Calculated properties

GeSe$_3$S (P1) | r2SCAN+rVV10 | volume per atom: 27 Å3/atom
Li6Mg7HfP8 (F-43m) | r2SCANh | volume per atom: 19 Å3/atom
La4SbO4I (P2/m) | r2SCAN+D4 | volume per atom: 23 Å3/atom
YRhSb (P$\bar{6}$2m) | r2SCAN meta-GGA | volume per atom: 21 Å3/atom